Crystal, Space group, System, experimental value, Method, Remark, Result
tantalum aluminum germanide (Ta6AlGe), "Pm-3, cubic", "neutral interstitial carbon, 32-atom cell, from the pure elements", -, r²SCAN+SOC, doubtful: it includes the strain energy of another functional's geometry, E_form 0.91 eV
YAgSSe, "P21, monoclinic", "(100)-oriented surface, 12.5 Å film", -, DFT-PBEsol, -, surface energy 0.50 J/m^2
PtSbAs, "P213, cubic", "(001)-oriented surface, 12.4 Å film", -, revTPSS, -, ionization potential (IP) 4.80 eV
NbPt8 intermetallic, "I4/mmm, tetragonal", "(001)-oriented surface, 5.9 Å film", -, DFT-HSE06, doubtful: it includes the strain energy of another functional's geometry, surface energy 2.31 J/m^2
wurtzite GaN, -, "substitutional molybdenum on the gallium site, 1 in 18", -, r²SCAN+rVV10, -, ΔE_sub 3.86 eV
scandium cobalt antimonide (ScCo4Sb2), "P42/mnm, tetragonal", -, -, DFT-PBEsol, -, formation energy per atom -0.22 eV/atom
Cd5S2Te3, "Imm2, orthorhombic", "(100)-oriented surface, 4.4 Å film", -, HISS, -, calculated lowest direct bandgap 3.215 eV
cesium mercury gallium telluride (CsHg2GaTe4), "I222, orthorhombic", "(001)-oriented surface, 18.9 Å film", -, DFT-HSE06, -, CBM depth below vacuum 3.62 eV
Ca3MgIn4 intermetallic, "P4/mmm, tetragonal", "(110)-oriented surface, 7.9 Å film", -, HSEsol, -, calculated electronic band gap 0.00 eV
Cd2ZnS2Te, "Imm2, orthorhombic", "(010)-oriented surface, 6.3 Å film", -, DFT-HSE06, -, calculated electronic band gap 1.83 eV
SrCuAl2, R-3m, "Eu substituting for Sr, 1 in 8", -, PBEsol+U, -, "near-Fermi-level density of states (DOS, window half-width ≈ 0.4 eV) 0.585 states/eV per atom; spin polarization near the Fermi level -0.70 %; total spin moment ms of the cell 8.188 μB; highest spin magnetic moment among all atomic sites 6.767 μB"
Pt9Pd2Au intermetallic, "P4/mmm, tetragonal", "substitutional zinc on the platinum site (site 3 of 4), 1 in 36", -, DFT-r2SCAN, -, "a-axis lattice constant 3.950 Å; c-axis length 11.80 Å; ⟨dNN⟩ (dopant site, 12-fold coordination) 2.749 Å; atomic volume change ΔΩ/Ω0 -0.235 %"
hafnium niobium oxide (HfNbO4), "P-421m, tetragonal", -, -, r²SCAN+D3(BJ), -, "near-Fermi-level density of states (DOS, window half-width ≈ 0.4 eV) 0.567 states/eV per atom"
Na3InP2O8, "C2/m, monoclinic", "substitutional nitrogen on the oxygen site (site 3 of 3), 1 in 24", -, r²SCAN+D3(BJ)-ATM, -, ΔE_sub 5.01 eV
barium titanium niobium oxide (Ba2TiNbO6), "P4/mmm, tetragonal", "neutral oxygen vacancy defect (next to 1 Nb and 1 Ti), 30-atom cell", -, DFT-r2SCAN, -, "near-Fermi-level density of states (DOS, window half-width ≈ 0.4 eV) 0.302 states/eV per atom"
Sr2CaAu2 intermetallic, "P4/mbm, tetragonal", "neutral gold vacancy defect, 40-atom cell, from the pure elements", -, DFT-r2SCAN, -, E_form 1.80 eV
scandium gallium germanide (Sc3Ga4Ge2), "P-62m, hexagonal", "(10-10)-oriented surface, 17.8 Å film", -, DFT-r2SCAN, -, surface energy 0.97 J/m^2
titanium vanadium oxide (Ti3VO8), "P2/m, monoclinic", "substitutional sulfur on the oxygen site (site 4 of 4), 1 in 32", -, r²SCAN+D3(BJ), doubtful: it includes the strain energy of another functional's geometry, ΔE_sub 4.22 eV
Hf2TiS5Se, "Cm, monoclinic", "2D form, 3 layers", -, HSE06+D3, -, ⟨dNN⟩ 2.486 Å; geometric thickness (center to center of the outermost atoms) 15.23 Å; avg. interlayer spacing 6.091 Å
HfVS2Se2, "Pm, monoclinic", -, -, PET-OMat-S (machine-learned potential), doubtful: it includes the strain energy of another functional's geometry, formation energy per atom -1.05 eV/atom
HfPd9Sn2 intermetallic, "P4/mmm, tetragonal", "neutral hafnium antisite on the palladium site (site 1 of 4), 24-atom cell", -, DFT-HSE06, -, "near-Fermi-level density of states (DOS, window half-width ≈ 0.4 eV) 0.346 states/eV per atom"
Y2ZnSn intermetallic, "P-1, triclinic", -, -, DFT-PBEsol, -, "near-Fermi-level density of states (DOS, window half-width ≈ 0.4 eV) 0.947 states/eV per atom"
Fe2CuAl3, P4/mmm, "(110) surface, 4.1 Å film", -, DFT-PBEsol, -, electron work function 4.58 eV
Cr2B, I4/mcm, "(101) surface, 6.5 Å film", Cr2B (phase not stated): work function = 2.46 eV (thermionic emission), MVS, -, electron work function 4.26 eV